Si₂Ge≡Ge• centre near the SiO2/relaxed Si0.5Ge0.5(001) interface, 1.4 Å into the Si0.5Ge0.5 from interface 1, total charge 0, reaction: Ge-Cl + H2O → Ge-OH + HCl / r2SCAN meta-GGA (remark: one path at one site in one model; an end point may not be fully relaxed; more than one step, with one saddle converged; not checked against measurements) / TS energy vs. isolated neutral passivated site + H2O(g) 0.89 eV
tungsten disilicide (space group I4/mmm), interstitial carbon (C_i), another low site, C next to 2 W and 4 Si, 1.61 Å from the nearest ideal W site / r2SCAN+rVV10 on rescaled r2SCAN geometries (remark: not checked against measurements) / energy relative to the most stable r2SCAN site (C with 3 Si and 2 W neighbors) excluding zero-point energy 0.03 eV
N diffusion along the Rh(111)/Ti(0001) coincidence interface, matched at 16:13 surface cells, rotated by 13.9°, Ti strained by 1.6% and 1.6% / DFT (PBEsol) (remark: the same calculation in r2SCAN missed its lab check; an idealized interface; the defect probably lies lower away from the interface; a lower state lies just beyond the searched zone) / energy of the N interstitial relative to the lowest-energy N configuration there 0.00 eV
monoclinic HfO2 (space group P21/c), Si on Hf's site next to a vacancy of O, on the O site with 3 Hf neighbours at a mean 2.08 Å, net spin 1 μB at charge +1 and 0 μB at charge 0, in a metastable form at charge +1 / HISS + one-dimensional multiphonon theory with HSE06 coupling (remark: one charge is never the lowest (negative U); near or past the s-wave limit, so it only shows fast capture; depends on where the coupling is taken; such values missed their lab check badly, and real capture can be far faster) / electron capture cross-section σ_n at 300 K via direct multiphonon emission, defect charge q = +1 before capture 1.3e-14 cm²
amorphous Ga-Zn-O with Ga:Zn = 5:1, O atom (bonded to 3 Ga; 2.47 Å from the defect) at an O vacancy with one H 2.1 Å away (charge -1; as H on metal; the missing O was bonded to 3 Ga; the metals nearest to the vacant site are Ga at 1.5 Å, Ga at 1.7 Å, Ga at 2.5 Å, Ga at 3.5 Å and Zn at 3.5 Å) / r2SCAN meta-GGA (remark: such values missed their lab check; a learned potential made the glass; metals trap two of the electrons; the sign means little, as η is near 1) / ¹⁷O quadrupole coupling constant (C_Q) 3.46 MHz / electric field gradient asymmetry parameter 0.98
CoTi (space group Pm-3m), neutral Co vacancy, removed Co referred to the pure element / PBEsol on rescaled r2SCAN geometries (remark: not checked against measurements; run without spin, though r2SCAN and PBEsol would make the crystal ferromagnetic) / E_f 1.2 eV
Zn7MgSe8 (space group F-43m), interstitial copper (Cu_i), an ordered alloy / DD-RSH-CAM + a hydrogenic model with r2SCAN's band mass (remark: a lower state may be missing; less sure for a partly filled d or f shell; this method missed its lab check) / (0/+1) level relative to the valence band maximum 3.18 eV / (0/+1) level's depth below the conduction band minimum 0.02 eV
TS1 for HF2⁻-induced cleavage of the Si-Si bond of the Si cluster model SiH(SiH3)2-SiH3 in water, 6 further explicit waters, etchant at 1 mol/L, associative path; at this point: Si-F forms / ωB97M-V/SMD//B3LYP-D4 / Si–Si(leaving group) Wiberg bond index 0.89 / IAO charge on the central Si atom 0.22 e / charge of the departing Si atom in the intrinsic atomic orbital basis 0.25 e / Wiberg bond index of the forming Si–F bond 0.16